Formula, Symmetry, System, Theory, Remark, Emission FWHM at 0 K for electron capture in charge state 0 [eV]
rhombohedral LAO, "R3̄c, #167", "Ni(Al) center, net spin 1 μB at charge 0 and 2 μB at charge -1", DD-r²SCAN, such values missed their lab check, 0.64